m-HfO2, Cu–Al complex (Cu_i–Al_Hf), lowest formation energy configuration for each q; DFT-HSE06 (remark: not checked against measurements); lowest principal value of the elastic dipole (positive if it expands the crystal) (charge 0): -6.5 eV; middle principal value of the elastic dipole (positive if it expands the crystal) (charge 0): 1.8 eV; highest principal value of the elastic dipole (positive if it expands the crystal) (charge 0): 6.2 eV
wurtzite GaN [#186], Ga–Cd complex (Ga_i–Cd_Ga), lowest formation energy configuration for each q; DFT-r2SCAN (remark: not checked against measurements); lowest principal value of the elastic dipole (positive if it expands the crystal) (charge 0): 21.7 eV; middle principal value of the elastic dipole (positive if it expands the crystal) (charge 0): 27.1 eV; highest principal value of the elastic dipole (positive if it expands the crystal) (charge 0): 46.2 eV
corundum (Al2O3), La–Cl complex (La_Al–Cl_O), lowest formation energy configuration for each q; DFT-r2SCAN (remark: not checked against measurements); lowest principal value of the elastic dipole (positive if it expands the crystal) (charge +1, Fermi level at the valence band top): 36.6 eV; middle principal value of the elastic dipole (positive if it expands the crystal) (charge +1, Fermi level at the valence band top): 49.1 eV; highest principal value of the elastic dipole (positive if it expands the crystal) (charge +1, Fermi level at the valence band top): 54.4 eV
m-ZrO2, Ta–Mg complex (Ta_Zr–Mg_Zr), lowest formation energy configuration for each q; DFT-HSE06 (remark: the supercell may bias an open shell's anisotropy; not checked against measurements); lowest principal value of the elastic dipole (positive if it expands the crystal) (charge -2, Fermi level at the valence band top): -7.1 eV; middle principal value of the elastic dipole (positive if it expands the crystal) (charge -2, Fermi level at the valence band top): -6.0 eV; highest principal value of the elastic dipole (positive if it expands the crystal) (charge -2, Fermi level at the valence band top): 2.8 eV
4H-SiC [#186], C–B complex (C_Si–B_Si), lowest formation energy configuration for each q; DD-r²SCAN (remark: the pair may not be bound; not checked against measurements); lowest principal value of the elastic dipole (positive if it expands the crystal) (charge -1, Fermi level at the valence band top): -24.9 eV; middle principal value of the elastic dipole (positive if it expands the crystal) (charge -1, Fermi level at the valence band top): -24.5 eV; highest principal value of the elastic dipole (positive if it expands the crystal) (charge -1, Fermi level at the valence band top): -19.5 eV
C [#227], Al–Al complex (Al_C–Al_C), lowest formation energy configuration for each q; DFT-HSE06 (remark: the pair may not be bound); lowest principal value of the elastic dipole (positive if it expands the crystal) (charge -1, Fermi level at the valence band top): 37.3 eV; middle principal value of the elastic dipole (positive if it expands the crystal) (charge -1, Fermi level at the valence band top): 58.1 eV; highest principal value of the elastic dipole (positive if it expands the crystal) (charge -1, Fermi level at the valence band top): 61.3 eV